First-principles data

rhombohedral Au$_{6}$Zn$_{7}$ (space group R$\bar{3}$m, no. 166) by DFT (r2SCAN) => Au 5d partial density of states at the Fermi level per eV per Au atom 0.055, Zn 3d partial density of states at the Fermi level per eV per Zn atom 0.005
monoclinic CaRhO$_{3}$ (space group P2$_{1}$/m, no. 11) by DFT (r2SCAN) => Ca 3d partial density of states at the Fermi level per eV per Ca atom 0.016, Rh 4d partial density of states at the Fermi level per eV per Rh atom 0.54, O 2p partial density of states at the Fermi level per eV per O atom 0.14
tetragonal Rh$_{2}$CrSi (space group I4/mmm, no. 139) by DFT (r2SCAN) => Rh 4d partial density of states at the Fermi level per eV per Rh atom 0.35, Cr 3d partial density of states at the Fermi level per eV per Cr atom 0.65, Si 3p partial density of states at the Fermi level per eV per Si atom 0.11
hexagonal GeNb$_{4}$Se$_{8}$ (space group P6$_{3}$/mmc, no. 194) by DFT (r2SCAN) => Ge 4s partial density of states at the Fermi level per eV per Ge atom 0.011, Ge 4p partial density of states at the Fermi level per eV per Ge atom 0.089, Nb 4d partial density of states at the Fermi level per eV per Nb atom 0.85, Se 4p partial density of states at the Fermi level per eV per Se atom 0.11
orthorhombic Sc$_{4}$BS$_{3}$ (space group Cmmm, no. 65) by DFT (r2SCAN) => Sc 3d partial density of states at the Fermi level per eV per Sc atom 0.37, B 2p partial density of states at the Fermi level per eV per B atom 0.13, S 3p partial density of states at the Fermi level per eV per S atom 0.043
tetragonal Ni$_{7}$Sn$_{2}$SiP$_{2}$ (space group I4/mmm, no. 139) by DFT (r2SCAN) => Ni 3d partial density of states at the Fermi level per eV per Ni atom 0.28, Sn 5s partial density of states at the Fermi level per eV per Sn atom 0.071, Sn 5p partial density of states at the Fermi level per eV per Sn atom 0.23, Si 3p partial density of states at the Fermi level per eV per Si atom 0.17, P 3p partial density of states at the Fermi level per eV per P atom 0.24
hexagonal LaMg$_{2}$Zn$_{3}$ (space group P6/mmm, no. 191) by DFT (r2SCAN) => La 5d partial density of states at the Fermi level per eV per La atom 0.97, La 4f partial density of states at the Fermi level per eV per La atom 0.11, Zn 3d partial density of states at the Fermi level per eV per Zn atom 0.006
hexagonal WRh$_{3}$ (space group P6$_{3}$/mmc, no. 194) by DFT (r2SCAN) => W 5d partial density of states at the Fermi level per eV per W atom 0.40, Rh 4d partial density of states at the Fermi level per eV per Rh atom 0.84
monoclinic Cu$_{3}$Te$_{2}$ (space group P2$_{1}$/m, no. 11) by DFT (r2SCAN) => Cu 3d partial density of states at the Fermi level per eV per Cu atom 0.19, Te 5s partial density of states at the Fermi level per eV per Te atom 0.011, Te 5p partial density of states at the Fermi level per eV per Te atom 0.62
monoclinic Nb$_{2}$Cr$_{2}$C$_{3}$ (space group C2/m, no. 12) by DFT (r2SCAN) => Nb 4d partial density of states at the Fermi level per eV per Nb atom 0.36, Cr 3d partial density of states at the Fermi level per eV per Cr atom 0.59, C 2p partial density of states at the Fermi level per eV per C atom 0.054
orthorhombic PdCu$_{2}$Zn$_{2}$ (space group Immm, no. 71) by DFT (r2SCAN) => Pd 4d partial density of states at the Fermi level per eV per Pd atom 0.34, Cu 3d partial density of states at the Fermi level per eV per Cu atom 0.096, Zn 3d partial density of states at the Fermi level per eV per Zn atom 0.007
tetragonal Sc$_{2}$Ru$_{5}$GeSi$_{2}$ (space group P4/mbm, no. 127) by DFT (r2SCAN) => Sc 3d partial density of states at the Fermi level per eV per Sc atom 0.30, Ru 4d partial density of states at the Fermi level per eV per Ru atom 0.56, Ge 4s partial density of states at the Fermi level per eV per Ge atom 0.010, Ge 4p partial density of states at the Fermi level per eV per Ge atom 0.13, Si 3p partial density of states at the Fermi level per eV per Si atom 0.090
orthorhombic TaNbGa$_{2}$ (space group Pmc2$_{1}$, no. 26) by DFT (r2SCAN) => Ta 5d partial density of states at the Fermi level per eV per Ta atom 0.30, Nb 4d partial density of states at the Fermi level per eV per Nb atom 0.33, Ga 4s partial density of states at the Fermi level per eV per Ga atom 0.002, Ga 4p partial density of states at the Fermi level per eV per Ga atom 0.040
monoclinic VFe$_{2}$Pt$_{8}$ (space group C2/m, no. 12) by DFT (r2SCAN) => V 3d partial density of states at the Fermi level per eV per V atom 1.35, Fe 3d partial density of states at the Fermi level per eV per Fe atom 0.66, Pt 5d partial density of states at the Fermi level per eV per Pt atom 0.57
orthorhombic Nb$_{3}$WSe$_{2}$S$_{6}$ (space group Imm2, no. 44) by r2SCAN+rVV10 => Nb 4d partial density of states at the Fermi level per eV per Nb atom 0.68, W 5d partial density of states at the Fermi level per eV per W atom 0.60, Se 4p partial density of states at the Fermi level per eV per Se atom 0.090, S 3p partial density of states at the Fermi level per eV per S atom 0.11
monoclinic TiTa$_{3}$Nb (space group C2/m, no. 12) by DFT (r2SCAN) => Ti 3d partial density of states at the Fermi level per eV per Ti atom 1.58, Ta 5d partial density of states at the Fermi level per eV per Ta atom 1.06, Nb 4d partial density of states at the Fermi level per eV per Nb atom 0.90
ScRh2B2 (space group I4/mmm) by DFT (r2SCAN) => Sc 3d partial density of states at the Fermi level per eV per Sc atom 0.60, Rh 4d partial density of states at the Fermi level per eV per Rh atom 0.25, B 2p partial density of states at the Fermi level per eV per B atom 0.23
MoMn2GaN (space group P4/mmm) by DFT (r2SCAN) => Mo 4d partial density of states at the Fermi level per eV per Mo atom 0.47, Mn 3d partial density of states at the Fermi level per eV per Mn atom 0.39, Ga 4s partial density of states at the Fermi level per eV per Ga atom 0.018, Ga 4p partial density of states at the Fermi level per eV per Ga atom 0.11, N 2p partial density of states at the Fermi level per eV per N atom 0.043
orthorhombic Sr$_{2}$Ag$_{4}$Zn$_{3}$ (space group Fmmm, no. 69) by DFT (r2SCAN) => Sr 4d partial density of states at the Fermi level per eV per Sr atom 0.81, Ag 4d partial density of states at the Fermi level per eV per Ag atom 0.036, Zn 3d partial density of states at the Fermi level per eV per Zn atom 0.007
orthorhombic Au$_{3}$In$_{2}$Sn (space group Immm, no. 71) by DFT (r2SCAN) => Au 5d partial density of states at the Fermi level per eV per Au atom 0.074, In 5s partial density of states at the Fermi level per eV per In atom 0.13, In 5p partial density of states at the Fermi level per eV per In atom 0.37, Sn 5s partial density of states at the Fermi level per eV per Sn atom 0.086, Sn 5p partial density of states at the Fermi level per eV per Sn atom 0.57
tetragonal Lu$_{2}$Au$_{2}$In (space group P4/mbm, no. 127) by DFT (r2SCAN) => Lu 5d partial density of states at the Fermi level per eV per Lu atom 0.67, Lu 4f partial density of states at the Fermi level per eV per Lu atom 0.002, Au 5d partial density of states at the Fermi level per eV per Au atom 0.061, In 5s partial density of states at the Fermi level per eV per In atom 0.035, In 5p partial density of states at the Fermi level per eV per In atom 0.37
tetragonal PtGe$_{4}$ (space group P4/nbm, no. 125) by DFT (r2SCAN) => Pt 5d partial density of states at the Fermi level per eV per Pt atom 0.23, Ge 4s partial density of states at the Fermi level per eV per Ge atom 0.093, Ge 4p partial density of states at the Fermi level per eV per Ge atom 0.29
tetragonal TiCoPt$_{6}$ (space group P4/mmm, no. 123) by DFT (r2SCAN) => Ti 3d partial density of states at the Fermi level per eV per Ti atom 0.39, Co 3d partial density of states at the Fermi level per eV per Co atom 0.48, Pt 5d partial density of states at the Fermi level per eV per Pt atom 0.73
monoclinic La$_{6}$As$_{3}$Te$_{2}$Se (space group C2/m, no. 12) by r2SCAN+rVV10 => Se 4p partial density of states at the Fermi level per eV per Se atom 0.060